{"compound": "rhombohedral gadolinium silver oxide GdAgO2", "space_group": "R-3m, No. 166", "method": "HSE", "cell volume per atom [Å³ per atom]": 17}
{"compound": "tetragonal intermetallic Pd5Ag2Cu", "space_group": "I4/mmm, No. 139", "method": "HSE", "cell volume per atom [Å³ per atom]": 15}